With r²SCAN+rVV10, we obtain for the ligand transfer F* + SiCl2(CH3)2 → Cl* + SiFCl(CH3)2, which hands Cl to a top Y atom (originally bonded to 8 F) on (010)-oriented YF<sub>3</sub> surface (1.66 nm² cell) (remark: the saddle covers only a later part of the step) an interatomic Cl-Y distance in the activated complex (bond made by the reaction) of 2.61 angstrom, an interatomic Si-F distance in the activated complex (bond made by the reaction) of 1.70 angstrom, a Si-Cl separation at the saddle point (bond broken in the reaction) of 2.88 angstrom, a F-Y distance at the transition state, a bond that the reaction breaks, shorter of two of 2.35 angstrom, a r‡(F-Y), longer of two cleaved bonds of 2.84 angstrom and a lower limit of the imaginary vibrational frequency at the transition state of 29 1/cm.